With RPBE, we obtain for a (010)-oriented Sc₃Sb₂Se surface (Immm) an adsorption energy of atomic hydrogen at the GGA-RPBE level of 0.42 eV.